Simulation summary

Mg3Cu7Si4 (#12) was studied in r2SCAN, where its mean Bader basin volume (Mg) equals 5.9 Å³, its mean Bader basin volume (Cu) equals 15.0 Å³ and its mean Bader basin volume (Si) equals 18.9 Å³.
Within r2SCAN, ordered AuGa1.5Al0.5 (#115) is found to have a mean Bader basin volume (Au) of 27.6 Å³, a mean Bader basin volume (Ga) of 16.0 Å³ and a mean Bader basin volume (Al) of 8.2 Å³.